Calculated properties

When an O atom (bonded to 2 In, 1 Ga and 1 Zn; 3.43 Å from the defect) at interstitial H (charge -1; as a hydroxyl; nearest metals Zn at 2.4 Å, Ga at 2.7 Å, In at 2.8 Å, In at 2.9 Å and Zn at 3.3 Å) in amorphous InGaZnO4 is calculated with r²SCAN (remark: not checked against measurements; a learned potential made the glass; metals trap two of the electrons, and in HSE06 such forms are almost never as stable as charge +1; includes a lasting rearrangement of the glass; without the cell's charged background, about 0.2 eV higher per unit of positive charge; with the core hole its sign may differ), the initial-state O 1s core-level binding energy shift relative to the O average in the defect-free film is 0.34 eV and the O 1s binding energy shift in the initial-state approximation, relative to the same atom without the defect is 0.63 eV.